(100)-oriented Cu2TiS3 surface (C2/m, no. 12), top layer Cu, then S | r2SCAN | outer atoms move out from slab middle (Cu): -0.29 Å
θ-Al2O3 (C2/m, no. 12), Hf_i migration, q=+2 | HSE06 (remark: r2SCAN's barrier changed by +0.30 eV from the smaller supercell to the larger, so it may not be converged in the cell's size) | migration barrier (along [0 1 0]): 2.70 eV